Relaxed structures from a DFT study of these cases:
- P on Si's site with added H near the interface of SiO2 on Si(001) (model 3)
- P on Si's site near the interface of SiO2 on Si(001) (model 3)

They can include metastable forms and reference structures, such as a clean host or a free molecule. Learned potentials proposed many of the starting structures, and made any amorphous part.

A periodic cell (H7O69PSi132, charge +2), relaxed in r2SCAN:
209
Lattice="10.8886 0 0 0 10.8886 0 0.5359 0.1607 30.0152" pbc="T T T"
O 8.324 2.702 0.244
O 2.814 8.19 0.151
Si 4.394 4.104 0.613
Si 1.656 7.099 0.583
Si 3.935 9.313 0.606
Si 1.281 1.278 0.698
Si 7.447 7.368 0.745
Si 9.132 9.092 0.718
Si 7.25 1.56 0.751
Si 9.441 3.773 0.815
Si 2.815 5.408 1.838
Si 5.577 8.201 1.929
Si 2.83 0.031 1.957
Si 5.668 2.764 2.042
Si 8.32 5.515 1.957
Si 0.084 8.204 1.953
Si 8.298 10.837 2.083
Si 0.051 2.616 2.167
Si 4.217 6.757 3.244
Si 4.227 1.377 3.315
Si 1.489 4.085 3.31
Si 1.453 9.562 3.325
Si 6.978 4.153 3.379
Si 9.713 6.786 3.362
Si 6.84 9.557 3.393
Si 9.629 1.262 3.497
Si 2.845 8.145 4.621
Si 2.853 2.731 4.679
Si 8.284 2.729 4.744
Si 0.16 5.428 4.726
Si 5.55 5.46 4.708
Si 8.278 8.161 4.678
Si 5.529 0.031 4.752
Si 0.139 10.837 4.801
Si 4.171 9.504 6.044
Si 1.499 1.365 6.072
Si 6.913 1.377 6.097
Si 4.202 4.086 6.063
Si 9.673 4.068 6.078
Si 1.517 6.809 6.056
Si 6.931 6.807 6.059
Si 9.63 9.486 6.099
Si 5.559 2.738 7.438
Si 11.01 2.7 7.44
Si 2.851 5.445 7.44
Si 8.3 5.438 7.416
Si 11.016 8.136 7.431
Si 5.55 8.159 7.409
Si 2.829 10.868 7.42
Si 8.281 10.883 7.445
Si 9.649 1.348 8.819
Si 4.192 1.358 8.755
Si 1.469 4.074 8.784
Si 6.943 4.085 8.788
Si 4.216 6.806 8.811
Si 9.666 6.777 8.792
Si 1.469 9.514 8.793
Si 6.911 9.502 8.78
Si 2.826 2.694 10.118
Si 8.289 8.133 10.129
Si 5.518 10.87 10.097
Si 8.284 2.733 10.173
Si 5.603 5.441 10.157
Si 11.009 5.419 10.169
Si 2.834 8.165 10.163
Si 11.007 10.863 10.17
Si 1.501 1.342 11.51
Si 6.894 1.313 11.459
Si 4.184 4.094 11.466
Si 1.506 6.76 11.522
Si 6.942 6.803 11.549
Si 9.621 9.49 11.5
Si 4.183 9.562 11.513
Si 9.666 4.063 11.567
Si 5.295 2.471 12.693
Si 10.971 8.088 12.827
Si 5.589 8.235 12.824
Si 8.215 10.841 12.825
Si 11.074 2.712 12.871
Si 2.916 5.439 12.907
Si 8.381 5.514 12.949
Si 2.826 10.891 12.925
H 6.207 3.577 13.849
Si 9.588 1.348 14.065
Si 1.567 4.06 14.247
Si 4.307 6.89 14.201
Si 1.422 9.429 14.152
Si 6.897 9.529 14.273
Si 4.159 1.354 14.41
Si 9.706 6.835 14.392
P 7.218 4.414 14.609
Si 10.889 10.787 15.401
Si 2.842 8.18 15.532
Si 8.46 2.712 15.623
Si 11.139 5.408 15.629
Si 8.284 8.236 15.677
Si 5.595 10.902 15.694
Si 3.062 2.987 15.761
Si 5.793 5.869 15.758
O 1.081 0.936 16.066
Si 10.184 3.685 16.874
Si 4.253 4.616 16.9
Si 1.827 6.586 16.922
Si 4.007 9.647 16.91
Si 9.432 9.801 16.94
Si 7.246 1.18 16.969
Si 0.871 2.002 17.274
O 2.389 2.601 17.259
Si 6.964 7.208 17.335
O 3.063 5.627 17.421
O 8.369 10.965 17.431
H 3.075 10.586 17.593
O 5.035 4.003 18.172
H 9.757 4.049 18.234
O 1.102 7.237 18.218
O 6.761 2.018 18.267
O 10.014 9.02 18.252
Si 5.378 8.586 18.431
O 0.345 1.171 18.549
Si 6.335 3.43 18.941
O 7.574 4.487 18.896
O 9.59 6.462 18.961
Si 10.648 7.706 18.988
Si 8.022 6.04 19.184
O 5.984 9.879 19.247
O 4.78 7.547 19.546
Si 10.959 1.236 20.154
O 5.879 3.157 20.44
O 9.369 1.186 20.506
O 11.073 8.149 20.473
O 0.716 2.626 20.623
O 4.69 0.822 20.787
O 7.754 6.316 20.759
Si 5.674 10.436 20.756
O 0.744 10.785 20.778
O 3.287 2.996 21.017
Si 4.579 7.686 21.166
Si 4.737 2.368 21.278
O 1.611 4.99 21.391
Si 10.97 9.454 21.437
O 7.076 10.911 21.364
O 3.053 7.287 21.5
Si 8.63 0.274 21.646
Si 1.803 3.371 21.558
O 4.954 9.219 21.554
O 9.389 9.732 21.669
O 5.538 6.684 21.975
Si 7.027 6.112 22.211
Si 2.349 6.085 22.331
O 7.001 4.555 22.667
O 5.222 2.532 22.81
O 0.821 9.171 22.83
O 1.514 2.831 23.046
O 8.763 1.002 23.069
O 3.497 5.253 23.113
O 1.363 6.693 23.445
O 7.719 6.981 23.381
Si 6.22 3.508 23.644
H 1.953 3.226 23.807
Si 0.684 8.053 23.99
O 10.035 7.731 24.264
Si 8.099 1.207 24.523
O 7.22 2.567 24.49
O 5.35 4.381 24.691
Si 3.921 5.123 24.66
Si 8.598 7.216 24.722
O 7.194 10.79 24.903
O 2.746 4.197 25.298
O 4.024 6.576 25.344
O 1.365 8.587 25.334
O 8.722 5.803 25.521
O 9.319 1.407 25.561
O 7.978 8.364 25.688
O 5.453 8.813 25.707
H 2.823 10.598 25.846
Si 6.893 9.547 25.912
O 0.756 2.681 26.146
Si 4.551 7.662 26.427
Si 2.161 9.439 26.453
Si 2.033 3.558 26.599
Si 10.163 2.228 26.657
O 9.364 3.603 27
Si 8.968 5.179 26.995
O 3.277 8.421 27.083
O 3.113 2.607 27.33
O 5.283 4.147 27.423
O 6.931 10.178 27.413
O 5.409 6.831 27.535
O 1.63 4.775 27.577
O 1.122 9.968 27.583
O 5.374 1.441 27.732
O 10.177 6.028 27.699
O 7.604 5.346 27.841
O 10.375 1.204 27.905
Si 4.563 2.81 28.003
Si 6.02 5.438 28.095
Si 6.152 0.224 28.473
Si 0.58 5.524 28.54
Si 11.027 10.765 28.58
O 9.907 9.734 29.166
O 1.379 6.725 29.276
H 7.691 7.287 29.331
O 5.1 10.186 29.293
O 7.213 0.916 29.476
O 4.403 3.096 29.598
O 10.924 4.45 29.616
H 2.328 2.361 29.698
O 5.758 5.351 29.707
O 0.927 0.31 29.928

A periodic cell (H7O69PSi132, charge +2), relaxed in r2SCAN:
209
Lattice="10.8886 0 0 0 10.8886 0 0.5359 0.1607 30.0152" pbc="T T T"
O 2.803 8.211 0.145
O 8.32 2.716 0.243
Si 4.393 4.114 0.599
Si 1.646 7.117 0.568
Si 3.93 9.331 0.593
Si 1.277 1.298 0.681
Si 7.246 1.572 0.742
Si 7.439 7.389 0.739
Si 9.13 9.109 0.711
Si 9.432 3.795 0.807
Si 2.812 5.426 1.83
Si 2.827 0.055 1.948
Si 5.572 8.224 1.928
Si 5.668 2.784 2.042
Si 8.309 5.537 1.955
Si 0.081 8.224 1.955
Si 8.299 10.855 2.084
Si 0.051 2.638 2.157
Si 4.209 6.782 3.236
Si 4.221 1.402 3.308
Si 1.483 4.11 3.304
Si 1.449 9.589 3.317
Si 6.968 4.184 3.378
Si 9.704 6.809 3.358
Si 6.835 9.582 3.391
Si 9.624 1.293 3.489
Si 2.844 8.175 4.626
Si 2.85 2.758 4.683
Si 8.283 2.762 4.748
Si 0.153 5.453 4.726
Si 5.544 5.497 4.714
Si 8.274 8.186 4.686
Si 5.526 0.063 4.754
Si 0.138 10.866 4.802
Si 1.505 6.84 6.05
Si 4.163 9.544 6.046
Si 1.492 1.397 6.075
Si 6.906 1.418 6.095
Si 4.196 4.121 6.062
Si 9.668 4.102 6.085
Si 6.916 6.851 6.072
Si 9.623 9.52 6.098
Si 8.279 0.039 7.444
Si 5.553 2.776 7.447
Si 2.842 5.48 7.444
Si 8.286 5.47 7.423
Si 5.547 8.221 7.434
Si 11.015 8.17 7.437
Si 2.827 10.903 7.437
Si 11.015 2.736 7.458
Si 4.183 1.405 8.77
Si 9.652 1.374 8.824
Si 1.473 4.112 8.801
Si 6.935 4.119 8.8
Si 9.649 6.817 8.787
Si 4.2 6.852 8.803
Si 1.465 9.546 8.802
Si 6.894 9.596 8.802
Si 8.283 8.207 10.109
Si 5.529 0.09 10.163
Si 2.84 2.743 10.157
Si 8.285 2.754 10.18
Si 5.581 5.488 10.156
Si 10.993 5.452 10.167
Si 2.831 8.203 10.184
Si 11.011 10.893 10.194
Si 1.498 1.384 11.531
Si 4.181 4.155 11.492
Si 1.462 6.804 11.518
Si 6.917 6.889 11.494
Si 9.6 9.534 11.515
Si 4.17 9.631 11.517
Si 6.884 1.446 11.551
Si 9.648 4.094 11.558
Si 5.567 8.282 12.823
Si 8.194 10.883 12.848
Si 11.045 2.731 12.892
Si 5.505 2.837 12.936
Si 2.854 5.471 12.901
Si 8.294 5.533 12.878
Si 10.93 8.104 12.853
Si 2.843 10.947 12.963
Si 9.642 1.288 14.107
P 6.687 4.477 14.07
Si 4.205 6.965 14.158
Si 1.424 9.437 14.16
Si 1.559 4.045 14.27
Si 6.9 9.537 14.289
Si 4.248 1.419 14.394
Si 9.657 6.773 14.376
H 7.65 3.496 15.235
Si 10.906 10.743 15.439
Si 11.113 5.37 15.65
Si 5.697 5.868 15.588
Si 2.797 8.196 15.561
Si 8.285 8.192 15.665
Si 5.621 10.916 15.722
Si 8.657 2.458 15.836
Si 3.08 2.936 15.756
O 1.095 0.904 16.094
Si 4.256 4.596 16.811
Si 1.827 6.543 16.935
Si 4.014 9.646 16.904
Si 10.288 3.636 16.987
Si 9.454 9.702 16.974
Si 7.316 1.036 17.09
Si 0.96 1.954 17.325
O 2.495 2.502 17.278
Si 6.937 7.109 17.256
O 3.075 5.581 17.396
H 3.112 10.566 17.649
O 8.328 10.734 17.59
O 5.147 3.981 18.011
O 10.111 8.925 18.244
O 6.781 1.919 18.346
O 1.143 7.111 18.29
H 9.877 4.001 18.352
Si 5.377 8.518 18.389
O 0.422 1.102 18.584
Si 6.35 3.381 18.902
O 7.619 4.404 18.9
O 9.582 6.404 18.954
Si 10.678 7.611 19.016
Si 8.015 5.975 19.144
O 5.998 9.798 19.222
O 4.758 7.493 19.51
Si 10.962 1.156 20.171
O 5.782 3.204 20.378
O 9.361 1.079 20.47
O 11.066 8.06 20.512
O 4.724 0.8 20.718
O 0.663 2.553 20.69
O 7.711 6.298 20.709
Si 5.668 10.383 20.713
O 0.742 10.707 20.805
O 3.236 2.904 21.039
Si 4.545 7.651 21.125
Si 4.719 2.336 21.237
O 1.589 4.926 21.405
O 7.068 10.818 21.36
O 3.026 7.23 21.468
O 4.893 9.193 21.504
Si 10.966 9.377 21.459
Si 8.622 0.192 21.628
Si 1.768 3.308 21.593
O 9.385 9.654 21.692
O 5.516 6.675 21.957
Si 7.003 6.095 22.169
Si 2.341 6.033 22.319
O 6.985 4.538 22.625
O 5.243 2.489 22.76
O 0.822 9.113 22.855
O 8.763 0.957 23.034
O 1.495 2.802 23.097
O 3.505 5.212 23.092
O 7.703 6.954 23.347
O 1.379 6.637 23.459
Si 6.223 3.478 23.599
H 1.944 3.219 23.839
Si 0.678 7.985 24.002
O 10.028 7.651 24.249
O 7.239 2.553 24.445
Si 8.115 1.193 24.488
Si 3.938 5.103 24.637
O 5.35 4.331 24.665
Si 8.573 7.181 24.694
O 7.207 10.788 24.9
O 2.753 4.21 25.305
O 4.068 6.562 25.309
O 1.325 8.514 25.367
O 9.343 1.409 25.518
O 8.668 5.774 25.511
O 7.974 8.348 25.656
O 5.455 8.82 25.699
H 2.795 10.54 25.795
Si 6.902 9.541 25.897
O 0.765 2.693 26.151
Si 4.566 7.65 26.401
Si 2.149 9.394 26.441
Si 10.168 2.223 26.631
Si 2.045 3.564 26.602
O 9.356 3.587 26.989
Si 8.963 5.163 26.979
O 3.282 8.388 27.064
O 3.127 2.606 27.322
O 5.302 4.147 27.415
O 6.944 10.168 27.405
O 5.432 6.829 27.513
O 1.653 4.772 27.598
O 10.19 6.018 27.648
O 1.141 9.952 27.588
O 5.391 1.443 27.721
O 10.375 1.187 27.873
O 7.623 5.339 27.866
Si 4.578 2.811 27.991
Si 6.035 5.44 28.086
Si 6.165 0.221 28.458
Si 0.579 5.535 28.521
Si 11.035 10.762 28.564
O 9.913 9.738 29.16
O 1.363 6.746 29.263
H 7.682 7.31 29.324
O 5.104 10.192 29.28
O 7.218 0.915 29.472
O 4.415 3.099 29.588
O 10.903 4.479 29.606
H 2.323 2.385 29.683
O 5.752 5.366 29.697
O 0.925 0.329 29.913

A periodic cell (H7O69PSi132), relaxed in r2SCAN:
209
Lattice="10.8886 0 0 0 10.8886 0 0.5359 0.1607 30.0152" pbc="T T T"
O 2.815 8.19 0.147
O 8.323 2.703 0.24
Si 4.402 4.106 0.63
Si 1.66 7.099 0.601
Si 3.935 9.312 0.621
Si 1.29 1.283 0.713
Si 9.143 9.098 0.743
Si 7.251 1.562 0.768
Si 9.437 3.773 0.826
Si 7.455 7.377 0.765
Si 2.822 5.409 1.845
Si 5.58 8.208 1.939
Si 2.835 0.033 1.967
Si 8.328 5.517 1.964
Si 0.095 8.205 1.967
Si 5.68 2.771 2.053
Si 8.303 10.844 2.094
Si 0.048 2.617 2.171
Si 4.232 1.385 3.326
Si 1.492 4.086 3.319
Si 4.224 6.762 3.26
Si 1.46 9.566 3.345
Si 6.989 4.163 3.397
Si 9.718 6.788 3.376
Si 6.844 9.565 3.407
Si 9.634 1.266 3.516
Si 2.856 8.153 4.635
Si 2.861 2.738 4.69
Si 0.167 5.432 4.736
Si 5.563 5.469 4.721
Si 8.283 8.166 4.69
Si 5.536 0.041 4.763
Si 8.299 2.738 4.759
Si 0.149 10.846 4.815
Si 1.509 1.375 6.09
Si 6.92 1.392 6.109
Si 4.213 4.096 6.074
Si 9.688 4.074 6.102
Si 1.523 6.814 6.066
Si 6.933 6.823 6.083
Si 4.178 9.518 6.062
Si 9.633 9.494 6.11
Si 8.303 5.443 7.429
Si 2.866 5.457 7.448
Si 0.132 8.143 7.437
Si 5.562 8.187 7.438
Si 2.844 10.885 7.441
Si 0.15 2.715 7.468
Si 5.569 2.751 7.451
Si 8.289 10.897 7.453
Si 4.208 1.376 8.781
Si 9.657 1.36 8.827
Si 1.513 4.082 8.816
Si 6.947 4.095 8.811
Si 4.222 6.82 8.822
Si 9.671 6.783 8.798
Si 1.475 9.524 8.799
Si 6.916 9.546 8.813
Si 8.284 8.141 10.126
Si 2.888 2.727 10.175
Si 8.304 2.741 10.187
Si 11.021 5.417 10.165
Si 5.608 5.466 10.174
Si 2.839 8.182 10.174
Si 5.548 10.934 10.156
Si 11.017 10.874 10.176
Si 1.52 1.355 11.509
Si 6.901 1.398 11.536
Si 4.265 4.102 11.543
Si 1.497 6.77 11.519
Si 9.626 9.484 11.489
Si 4.19 9.587 11.518
Si 9.652 4.107 11.566
Si 6.983 6.789 11.555
Si 11.067 2.724 12.837
Si 10.936 8.061 12.837
Si 5.596 8.227 12.796
Si 8.222 10.833 12.806
Si 2.91 5.453 12.895
Si 2.835 10.911 12.941
Si 5.547 2.73 12.975
Si 8.217 5.349 12.991
Si 9.625 1.311 14.035
Si 1.413 9.418 14.127
Si 1.557 4.06 14.23
Si 4.287 6.911 14.186
Si 9.612 6.749 14.31
Si 6.886 9.524 14.258
Si 4.175 1.392 14.381
P 6.747 3.95 14.621
Si 10.881 10.751 15.39
Si 8.424 2.628 15.534
Si 2.816 8.174 15.523
H 5.897 3.18 15.597
Si 11.092 5.404 15.581
Si 8.27 8.192 15.636
Si 5.731 5.813 15.688
Si 5.577 10.904 15.672
Si 3.042 2.98 15.757
O 1.069 0.881 16.097
Si 10.12 3.657 16.779
Si 7.258 1.145 16.931
Si 4.196 4.637 16.89
Si 1.779 6.567 16.894
Si 3.999 9.635 16.891
Si 9.397 9.758 16.912
Si 0.822 2.003 17.238
O 2.335 2.607 17.252
Si 6.926 7.154 17.265
O 8.33 10.896 17.449
O 2.983 5.603 17.452
H 3.09 10.567 17.616
H 9.684 4.018 18.14
O 6.746 2.004 18.223
O 4.998 4.019 18.167
O 1.066 7.227 18.2
O 9.979 9.001 18.249
Si 5.374 8.547 18.389
O 11.188 1.207 18.547
Si 6.302 3.409 18.89
O 7.546 4.46 18.904
O 9.558 6.435 18.951
Si 10.61 7.68 18.959
Si 7.981 6.023 19.134
O 5.985 9.826 19.246
O 4.77 7.518 19.529
Si 10.915 1.223 20.137
O 5.85 3.117 20.398
O 9.326 1.163 20.502
O 11.036 8.113 20.459
O 0.669 2.59 20.677
O 7.717 6.319 20.724
Si 5.651 10.397 20.733
O 0.698 10.76 20.746
O 4.664 0.785 20.771
O 3.258 2.955 21.018
Si 4.56 7.66 21.136
Si 4.72 2.335 21.242
O 1.588 4.954 21.402
Si 10.934 9.425 21.401
O 7.037 10.881 21.382
O 3.034 7.254 21.48
O 4.919 9.193 21.545
Si 8.596 0.241 21.633
Si 1.782 3.335 21.57
O 9.355 9.7 21.657
O 5.513 6.67 21.978
Si 7.009 6.101 22.173
Si 2.33 6.063 22.318
O 6.988 4.543 22.636
O 5.213 2.511 22.778
O 0.795 9.158 22.798
O 8.753 0.962 23.062
O 1.521 2.815 23.074
O 3.476 5.237 23.111
O 1.347 6.682 23.433
O 7.711 6.954 23.36
Si 6.209 3.491 23.605
H 1.975 3.227 23.818
Si 0.668 8.048 23.963
O 10.021 7.728 24.255
Si 8.094 1.199 24.51
O 7.213 2.557 24.457
Si 3.921 5.112 24.649
O 5.343 4.358 24.666
Si 8.582 7.204 24.701
O 7.187 10.792 24.918
O 2.749 4.199 25.31
O 4.043 6.568 25.326
O 1.355 8.592 25.302
O 9.32 1.419 25.54
O 8.72 5.799 25.513
O 7.955 8.352 25.667
O 5.438 8.82 25.722
H 2.826 10.579 25.847
Si 6.885 9.545 25.92
O 0.759 2.682 26.16
Si 4.543 7.651 26.424
Si 2.145 9.424 26.44
Si 2.038 3.558 26.613
Si 10.159 2.226 26.652
O 9.358 3.601 26.99
Si 8.972 5.18 26.99
O 3.252 8.391 27.065
O 3.124 2.605 27.333
O 5.297 4.14 27.417
O 6.935 10.17 27.421
O 5.403 6.822 27.53
O 1.638 4.776 27.587
O 1.102 9.957 27.56
O 5.381 1.434 27.733
O 10.189 6.023 27.684
O 7.607 5.355 27.832
O 10.361 1.188 27.888
Si 4.575 2.806 28.011
Si 6.024 5.434 28.099
Si 6.157 0.218 28.488
Si 0.581 5.522 28.552
Si 11.028 10.762 28.58
O 9.917 9.736 29.18
O 1.376 6.723 29.287
H 7.704 7.3 29.347
O 5.098 10.18 29.294
O 7.215 0.916 29.483
O 4.421 3.099 29.599
O 10.91 4.441 29.606
H 2.346 2.379 29.728
O 5.763 5.349 29.704
O 0.959 0.327 29.894

A periodic cell (H7O69PSi132, charge +3, net moment 1 μB), relaxed in r2SCAN:
209
Lattice="10.8886 0 0 0 10.8886 0 0.5359 0.1607 30.0152" pbc="T T T"
O 8.326 2.713 0.248
O 2.803 8.213 0.15
Si 1.645 7.116 0.549
Si 4.394 4.112 0.577
Si 3.933 9.333 0.581
Si 1.274 1.29 0.657
Si 7.248 1.568 0.724
Si 7.435 7.38 0.72
Si 9.123 9.104 0.688
Si 9.44 3.795 0.795
Si 2.817 5.425 1.833
Si 2.825 0.057 1.944
Si 5.575 8.22 1.925
Si 5.665 2.779 2.039
Si 8.308 5.536 1.954
Si 0.075 8.226 1.954
Si 0.065 2.637 2.15
Si 8.303 10.849 2.085
Si 4.209 6.784 3.228
Si 4.221 1.399 3.303
Si 1.486 4.111 3.3
Si 1.45 9.588 3.304
Si 6.966 4.181 3.366
Si 9.702 6.808 3.354
Si 6.837 9.578 3.386
Si 9.629 1.297 3.473
Si 2.844 8.175 4.633
Si 2.851 2.757 4.687
Si 0.155 5.453 4.728
Si 5.546 5.498 4.717
Si 8.274 8.184 4.692
Si 5.528 0.061 4.755
Si 8.284 2.761 4.751
Si 0.138 10.864 4.803
Si 4.168 9.543 6.046
Si 1.494 1.394 6.072
Si 6.909 1.413 6.092
Si 4.198 4.121 6.059
Si 9.671 4.101 6.083
Si 1.507 6.837 6.05
Si 6.918 6.848 6.073
Si 9.624 9.519 6.097
Si 8.289 5.467 7.43
Si 5.547 8.217 7.442
Si 11.018 8.168 7.443
Si 2.83 10.903 7.444
Si 11.016 2.734 7.463
Si 5.557 2.775 7.451
Si 2.845 5.48 7.451
Si 8.28 10.925 7.453
Si 4.188 1.405 8.771
Si 9.653 1.375 8.827
Si 1.478 4.108 8.804
Si 6.936 4.118 8.804
Si 4.203 6.849 8.811
Si 9.652 6.815 8.79
Si 1.467 9.546 8.804
Si 6.897 9.59 8.806
Si 8.284 8.2 10.118
Si 5.53 0.086 10.168
Si 2.846 2.743 10.165
Si 8.286 2.753 10.186
Si 5.584 5.486 10.165
Si 10.998 5.451 10.173
Si 2.831 8.203 10.19
Si 11.012 10.893 10.198
Si 1.508 1.378 11.531
Si 4.193 4.147 11.506
Si 1.472 6.798 11.524
Si 6.926 6.878 11.508
Si 9.608 9.525 11.516
Si 4.176 9.625 11.522
Si 6.89 1.437 11.554
Si 9.655 4.089 11.563
Si 5.57 8.276 12.83
Si 8.197 10.869 12.847
Si 11.059 2.729 12.892
Si 5.504 2.815 12.942
Si 2.864 5.47 12.91
Si 8.311 5.532 12.888
Si 10.937 8.098 12.857
Si 2.847 10.942 12.969
Si 9.649 1.282 14.088
P 6.716 4.446 14.115
Si 4.214 6.962 14.173
Si 1.426 9.436 14.162
Si 1.564 4.048 14.273
Si 6.901 9.533 14.293
Si 4.241 1.415 14.405
Si 9.662 6.778 14.385
H 7.62 3.515 15.112
Si 10.905 10.743 15.445
Si 5.696 5.874 15.617
Si 2.798 8.197 15.567
Si 11.118 5.376 15.652
Si 8.284 8.195 15.674
Si 5.612 10.908 15.724
Si 8.666 2.437 15.816
Si 3.077 2.943 15.77
O 1.097 0.909 16.085
Si 4.252 4.6 16.837
Si 1.824 6.55 16.946
Si 4.008 9.647 16.915
Si 10.268 3.645 16.973
Si 9.45 9.711 16.983
Si 7.294 1.04 17.083
Si 0.942 1.953 17.321
O 2.471 2.519 17.283
Si 6.941 7.117 17.271
O 3.068 5.588 17.408
H 3.106 10.576 17.648
O 8.326 10.756 17.578
O 5.131 3.988 18.043
O 6.776 1.935 18.33
H 9.846 3.996 18.337
O 1.136 7.13 18.291
O 10.097 8.934 18.254
Si 5.376 8.527 18.402
O 0.393 1.1 18.57
Si 6.348 3.388 18.916
O 7.615 4.412 18.898
O 9.584 6.407 18.956
Si 10.672 7.62 19.026
Si 8.017 5.979 19.155
O 5.994 9.811 19.225
O 4.762 7.496 19.515
Si 10.957 1.163 20.166
O 5.8 3.191 20.394
O 9.359 1.094 20.474
O 11.061 8.07 20.519
O 4.715 0.801 20.73
O 0.675 2.563 20.657
O 7.712 6.3 20.715
Si 5.667 10.389 20.724
O 0.741 10.716 20.797
O 3.245 2.92 21.033
Si 4.547 7.653 21.133
Si 4.719 2.338 21.248
O 1.588 4.936 21.39
O 7.068 10.829 21.361
O 3.024 7.239 21.466
O 4.902 9.193 21.511
Si 10.966 9.39 21.463
Si 8.621 0.206 21.633
Si 1.769 3.317 21.575
O 9.386 9.67 21.698
O 5.513 6.671 21.961
Si 7.002 6.094 22.175
Si 2.336 6.039 22.311
O 6.987 4.538 22.631
O 5.237 2.493 22.773
O 0.824 9.125 22.857
O 8.758 0.974 23.037
O 1.482 2.806 23.075
O 3.498 5.217 23.085
O 7.701 6.959 23.348
O 1.372 6.642 23.45
Si 6.219 3.483 23.607
H 1.938 3.215 23.818
Si 0.678 7.991 23.997
O 10.028 7.662 24.251
Si 8.106 1.199 24.49
O 7.23 2.558 24.46
Si 3.931 5.109 24.629
O 5.347 4.344 24.667
Si 8.575 7.186 24.69
O 7.202 10.788 24.895
O 2.75 4.209 25.295
O 4.053 6.565 25.31
O 1.329 8.512 25.366
O 9.331 1.405 25.528
O 8.672 5.776 25.505
O 7.972 8.346 25.658
O 5.452 8.82 25.692
H 2.794 10.549 25.791
Si 6.9 9.538 25.885
O 0.761 2.688 26.142
Si 4.56 7.654 26.394
Si 2.151 9.398 26.433
Si 10.165 2.225 26.626
Si 2.041 3.561 26.586
O 9.361 3.591 26.995
Si 8.962 5.166 26.97
O 3.284 8.398 27.068
O 3.122 2.604 27.315
O 5.3 4.146 27.411
O 6.943 10.163 27.399
O 5.426 6.831 27.51
O 1.65 4.766 27.589
O 10.185 6.023 27.649
O 1.143 9.954 27.587
O 5.391 1.444 27.717
O 10.377 1.196 27.879
O 7.622 5.34 27.86
Si 4.573 2.81 27.977
Si 6.033 5.442 28.071
Si 6.166 0.22 28.441
Si 0.579 5.535 28.504
Si 11.032 10.763 28.551
O 9.905 9.736 29.145
O 1.368 6.745 29.251
H 7.673 7.3 29.308
O 5.107 10.196 29.277
O 7.221 0.912 29.462
H 2.316 2.366 29.649
O 4.407 3.096 29.58
O 10.91 4.488 29.606
O 5.753 5.365 29.689
O 0.91 0.315 29.919
